Simulation summary

We ran DLPNO-CCSD(T)/CBS//B3LYP-D4 plus ωB97M-V/SMD solvation on the aqueous cleavage of the Si-Si bond of SiH3-SiH3 (a cluster model of silicon) by HO2⁻ (keeping its O-O bond) (3 further explicit waters, etchant at 1 mol/L, associative path) (remark: this method missed its lab check) and found that its ΔG<sub>RC</sub> relative to isolated reactants (T = 25 °C) is 30.2 kJ/mol, its ΔG of TS1 for Si-O bond formation at 25 °C with respect to the separate reactants is 32.4 kJ/mol, its Gibbs free energy of the first intermediate (adduct) relative to the separated reactants at 25 °C is 24.4 kJ/mol, its G(INT2) − G(separated reactants) at 25 °C (bond broken, new group on the center) is 48.6 kJ/mol, its relative free energy of TS3 (2 H transfers, 25 °C, isolated reactants = 0) is 68.2 kJ/mol and its ΔG of the product complex vs. separated reactants (25 °C) is -61.6 kJ/mol. We ran r2SCAN+rVV10//rev-vdW-DF2 on the surface reaction SiH<sub>3</sub>CH<sub>2</sub>CHCH<sub>2</sub>* → SiH<sub>2</sub>CH<sub>2</sub>CHCH<sub>2</sub>* + H* on the Si-terminated PtSi(011) surface (axes b < a < c) (remark: the same calculation in rev-vdW-DF2 missed its lab check; the saddle has no imaginary mode on a rigid slab; the barrier may be too low, as DFT didn't follow the whole path) and found that its intrinsic activation energy of the surface step, from the adsorbed reactant is 0.35 eV and its apparent activation barrier, referenced to the gas-phase reactant is -1.68 eV. We ran r2SCAN+rVV10 on a freestanding Hf<sub>0.5</sub>Zr<sub>0.5</sub>O<sub>2</sub> membrane with (010) faces and 6 cation layers, derived from the monoclinic P21/c polymorph (Hf and Zr on alternating planes, each surface covered with 1 NH<sub>3</sub> per 27 Å² cell) (remark: not checked against measurements; sensitive to the arrangement of H) and found that its ECoN in cation layer 1 (numbered from the side with the higher vacuum level) is 6.2, its ECoN in cation layer 2 (numbered from the side with the higher vacuum level) is 6.7, its ECoN in cation layer 3 (numbered from the side with the higher vacuum level) is 6.8, its ECoN in cation layer 4 (numbered from the side with the higher vacuum level) is 6.8, its ECoN in cation layer 5 (numbered from the side with the higher vacuum level) is 6.7 and its ECoN in cation layer 6 (numbered from the side with the higher vacuum level) is 6.2. We ran r2SCAN+rVV10 on a gain peak (mostly the O-H stretch of OH bonded to Ge; the lower in wavenumber of 2 such) in the infrared difference spectrum (after less before, reacting groups only, field normal to the surface, 20 cm-1 line width) of the step O-H* + HfCl4 → O-HfCl3* + HCl on (2×1)-reconstructed Ge(100) surface with each dimer capped by one OH and one H and all OH on the same side of the row (1.3 nm² supercell) (remark: the product may have lower forms) and found that its vibrational frequency in the harmonic approximation is 3702 cm⁻¹.